First-principles data

compound  space group  case  theory  remark  result
Zn0.3125Cd0.125Mg0.5625S0.4375Se0.5625/CdS0.75Se0.125Te0.125 on InP(110)  -  -  HSE06 + SOC  -  electron barrier from Zn$_{0.3125}$Cd$_{0.125}$Mg$_{0.5625}$S$_{0.4375}$Se$_{0.5625}$ into CdS$_{0.75}$Se$_{0.125}$Te$_{0.125}$ -0.704 eV; hole barrier from Zn$_{0.3125}$Cd$_{0.125}$Mg$_{0.5625}$S$_{0.4375}$Se$_{0.5625}$ into CdS$_{0.75}$Se$_{0.125}$Te$_{0.125}$ -0.518 eV; theoretical band gap E$_g$ of Zn$_{0.3125}$Cd$_{0.125}$Mg$_{0.5625}$S$_{0.4375}$Se$_{0.5625}$ 2.78 eV; theoretical band gap E$_g$ of CdS$_{0.75}$Se$_{0.125}$Te$_{0.125}$ 1.55 eV
F$\bar{4}$3m BP (110)/P4$_2$/mmc PtS (101)  -  -  r2SCAN+rVV10 with HSE06 band edges  -  hole barrier from BP into PtS -0.188 eV; electron barrier from PtS into BP 0.196 eV
P$\bar{3}$m1 Ta$_2$C (0001)/Pna2$_1$ CdP$_2$ (100) junction  -  -  r2SCAN+rVV10  -  minimum distance across the interface d$_{min}$ 2.49 Å; interfacial dipole 1.11 eV
Fm-3m TiN(100) on R-3m LaCuO2(01-12)  -  -  r2SCAN+rVV10  -  minimum distance across the interface d$_{min}$ 2.05 Å; interfacial dipole 0.620 eV
Pnnm NiSb$_2$ (010)/I4/mmm Rb$_2$HgO$_2$ (110) junction, lattice match 2  -  -  r2SCAN+rVV10  -  minimum distance across the interface d$_{min}$ 2.13 Å; interfacial dipole 2.50 eV
P3$_1$21 Te (10$\bar{1}$0)/C2/m Ga$_4$GeO$_8$ (001)  -  -  r2SCAN+rVV10 with HSE06 band edges  -  hole barrier from Te into Ga$_4$GeO$_8$ 3.98 eV; electron barrier from Ga$_4$GeO$_8$ into Te 0.140 eV
P6$_3$/mmc Li$_3$P (10$\bar{1}$1)/Pm$\bar{3}$m BaSnO$_3$ (100) junction  -  -  r2SCAN+rVV10  -  W$_{sep}$ 1.98 J m⁻²; minimum distance across the interface d$_{min}$ 1.84 Å; interfacial dipole -1.39 eV
R-3m NaTmS2(10-14) on Pnma LaInO3(100)  -  -  r2SCAN+rVV10 with HSE06 band edges  4f levels left out  hole barrier from NaTmS$_2$ into LaInO$_3$ 1.46 eV; electron barrier from LaInO$_3$ into NaTmS$_2$ 0.276 eV
2L-Lu$_2$CCl$_2$  -  -  r2SCAN+rVV10  this method failed a lab check: normal stiffness  interfacial normal stiffness 49.6 GPa/nm
Fm-3m Ca(110) on F-43m SiGe(110)  -  -  r2SCAN+rVV10  -  minimum distance across the interface d$_{min}$ 2.88 Å; interfacial dipole -1.76 eV
Nb$_2$LiO$_5$  No. 63  compare: mixture  RPBE against the same mixture relaxed again  -  energy above the competing-phase mixture (RPBE) 12 meV atom⁻¹
P-4m2 AlInAs2(001) [zincblende (100)] on P4/nmm LaSF(001)  -  -  r2SCAN+rVV10 with HSE06 band edges  -  hole barrier from AlInAs$_2$ into LaSF 2.24 eV; electron barrier from LaSF into AlInAs$_2$ 1.28 eV
Pm$\bar{3}$m NbIr$_3$ (110)/R$\bar{3}$m Sb (0001) junction  -  -  r2SCAN+rVV10  -  W$_{sep}$ 3.26 J m⁻²; minimum distance across the interface d$_{min}$ 2.68 Å; V$_{CPD}$ 0.439 eV
P$\bar{3}$m1 NiTe$_2$ (0001)/P4/nmm LaCuOS (001) interface  -  -  r2SCAN+rVV10 with HSE06 band edges  this method failed a lab check: a barrier's change between two metals on one substrate  n-type barrier height 2.23 eV; p-type barrier height 0.625 eV
TlCo$_2$Th$_2$  No. 65  -  r2SCAN meta-GGA  -  theoretical band gap 0.00 eV
P4/mmm MnPt (110)/R$\bar{3}$m RbHoSe$_2$ (0001) junction  -  -  r2SCAN+rVV10  this method failed a lab check: work of separation  W$_{sep}$ 0.387 J m⁻²
Fm$\bar{3}$m SrSe (100)/F$\bar{4}$3m BeSe (110)  -  -  r2SCAN+rVV10 with HSE06 band edges  -  hole barrier from SrSe into BeSe 0.831 eV; electron barrier from BeSe into SrSe 0.435 eV
R-3m CdCN2(01-12) on I4/mmm Ba4As2O(001), fit 2  -  -  r2SCAN+rVV10  -  W$_{sep}$ 0.874 J m⁻²; minimum distance across the interface d$_{min}$ 2.47 Å; interfacial dipole 1.42 eV
Fm$\bar{3}$m Ag (111)/P6$_3$/mmc CuAlO$_2$ (10$\bar{1}$0) interface, lattice match 3  -  -  r2SCAN+rVV10 with HSE06 band edges  this method failed a lab check: a barrier's change between two metals on one substrate  n-type barrier height 1.26 eV; p-type barrier height 2.24 eV
Hf dissolved in Ni at 600 K  -  -  r2SCAN meta-GGA  -  ΔG$_{seg}$ at grain boundaries -0.950 eV; segregation energy at the most favourable site -1.10 eV; lattice volume expansion per solute atom 9.13 Å3
Pm$\bar{3}$m PrCd (100)/Fm$\bar{3}$m TaN (100) junction  -  -  r2SCAN+rVV10  -  W$_{sep}$ 2.11 J m⁻²; minimum distance across the interface d$_{min}$ 2.41 Å; V$_{CPD}$ -0.300 eV
β-Ga$_2$O$_3$/β-Al$_{0.25}$In$_{0.5}$Ga$_{1.25}$O$_3$ heterostructure (substrate: β-Al$_{0.5}$In$_{0.5}$GaO$_3$(010))  -  -  a dielectric-dependent hybrid + SOC  this method failed a lab check: barrier for holes  hole barrier from β-Ga$_2$O$_3$ into β-Al$_{0.25}$In$_{0.5}$Ga$_{1.25}$O$_3$ -0.0593 eV
R$\bar{3}$c TeO$_3$ (01$\bar{1}$2)/P6$_3$mc ZnO (10$\bar{1}$0)  -  -  r2SCAN+rVV10 with HSE06 band edges  -  hole barrier from TeO$_3$ into ZnO -1.89 eV; electron barrier from ZnO into TeO$_3$ -1.27 eV
R3m BaTiO3(11-20) on Fd-3m Y2Ti2O7(110)  -  -  r2SCAN+rVV10  -  W$_{sep}$ 1.31 J m⁻²; minimum distance across the interface d$_{min}$ 1.80 Å; interfacial dipole 0.219 eV
Fm$\bar{3}$m Xe (111)/Cmcm La$_3$TaO$_7$ (110) junction  -  -  r2SCAN+rVV10  -  W$_{sep}$ 0.201 J m⁻²; minimum distance across the interface d$_{min}$ 3.34 Å; interfacial dipole -0.289 eV
I$\bar{4}$2d CuInTe$_2$ (110)/Fm$\bar{3}$m PbS (110) junction  -  -  r2SCAN+rVV10  -  W$_{sep}$ 0.806 J m⁻²; minimum distance across the interface d$_{min}$ 2.29 Å; interfacial dipole 0.587 eV
amorphous Al0.9Ge0.1O1.55 on GaN  -  -  r2SCAN with hybrid band edges  a learned potential made the glass  valence band offset (VBO, barrier for holes) 1.23 eV
Cmc2$_1$ Si$_2$N$_2$O (110)/R32 Ga$_7$Te$_{10}$ (01$\bar{1}$2) junction  -  -  r2SCAN+rVV10  -  W$_{sep}$ 0.909 J m⁻²; minimum distance across the interface d$_{min}$ 1.91 Å; interfacial dipole 0.597 eV
Ir$_3$Lu deposited on amorphous Al$_2$O$_3$  -  -  r2SCAN meta-GGA  a learned potential made the glass; this method failed a lab check: effective work function on HfO₂  effective gate work function φ$_m$,eff 3.99 eV
Fm$\bar{3}$m CaS (100)/P$\bar{4}$2$_1$m BaTe$_3$ (001) junction  -  -  r2SCAN+rVV10  -  W$_{sep}$ 0.231 J m⁻²; minimum distance across the interface d$_{min}$ 3.31 Å; interfacial dipole -0.0188 eV
Fd$\bar{3}$m ZrW$_2$ (110)/P$\bar{4}$m2 CdZnTe$_2$ (100) [zincblende (110)] interface  -  -  r2SCAN+rVV10 with HSE06 band edges  this method failed a lab check: a barrier's change between two metals on one substrate  n-type barrier height 0.803 eV; p-type barrier height 0.726 eV
P6$_3$mc GaN (10$\bar{1}$0)/C2/m HgCdO$_2$ (100)  -  -  r2SCAN+rVV10 with HSE06 band edges  -  hole barrier from GaN into HgCdO$_2$ 0.314 eV; electron barrier from HgCdO$_2$ into GaN 1.66 eV